DFT results

r2SCAN+rVV10 shifted to the HSE06 gap run on Rb3ZrSe3 (C2/m) finished: n (λ = 589 nm, E at 12° to a) = 2.07, index of refraction along b at a wavelength of 589 nm = 2.13, refractive index (589 nm, 26° from c) = 2.49